First-principles data

gaseous SiO(OH)2 (name: dihydroxooxosilicon) was studied in CCSD(T)//ωB97X-D3(BJ) (remark: not checked against measurements), where its vertical ionization energy equals 11.13 eV, its adiabatic ionisation potential (AIP) equals 10.48 eV, its electron affinity E(optimized neutral) − E(optimized anion) equals 0.58 eV and its vertical electron detachment energy of the anion equals 1.79 eV. gaseous SiH2Et (name: ethyldihydridosilicon) was studied in ωB97M-V//ωB97X-D3(BJ) (remark: not checked against measurements), where its vertical ionization energy equals 7.92 eV, its adiabatic ionisation potential (AIP) equals 6.93 eV, its vertical electron affinity EA_v equals 0.71 eV and its vertical electron detachment energy of the anion equals 1.72 eV. gaseous AlCl2(NHMe) (name: dichloro(methylamido)aluminium) was studied in CCSD(T)//ωB97X-D3(BJ), where its vertical ionization energy equals 9.63 eV. gaseous RuO3 (name: ruthenium trioxide) was studied in PBE0-D3(BJ)//ωB97X-D3(BJ), where its vertical ionization energy equals 11.04 eV. Within r2SCAN-D4//ωB97X-D3(BJ), gaseous FNO2 (name: nitryl fluoride) (remark: not checked against measurements) is found to have a vertical ionization energy of 13.09 eV, an adiabatic ionisation potential (AIP) for forming the cation as weakly bound fragments of 12.02 eV, an adiabatic electron affinity (anion strongly elongated) of 1.86 eV and an anion vertical detachment energy (anion greatly stretched) of 3.48 eV. Within ωB97M-V//ωB97X-D3(BJ), gaseous As(O)H (name: hydridooxoarsenic) (remark: not checked against measurements) is found to have a vertical ionization energy of 10.05 eV, an adiabatic ionization energy (rearranged cation) of 8.04 eV, a vertical electron affinity EA_v of 1.17 eV, an electron affinity E(optimized neutral) − E(optimized anion) of 1.31 eV and a vertical electron detachment energy of the anion of 1.40 eV. gaseous ScCl2(OEt) (name: dichloro(ethoxo)scandium) was studied in ωB97M-V//ωB97X-D3(BJ) (remark: not checked against measurements), where its vertical ionization energy equals 10.67 eV, its adiabatic ionisation potential (AIP) equals 9.84 eV, its vertical electron affinity EA_v equals 0.94 eV, its electron affinity E(optimized neutral) − E(optimized anion) equals 1.24 eV and its vertical electron detachment energy of the anion equals 1.48 eV. gaseous HfCl(OEt) (name: chloro(ethoxo)hafnium) was studied in r2SCAN-D4//ωB97X-D3(BJ) (remark: not checked against measurements; the spin-orbit correction may lower a closed shell slightly too much), where its vertical ionization energy equals 7.20 eV, its adiabatic ionisation potential (AIP) equals 6.51 eV, its vertical electron affinity EA_v equals 0.65 eV and its electron affinity E(optimized neutral) − E(optimized anion) equals 0.77 eV.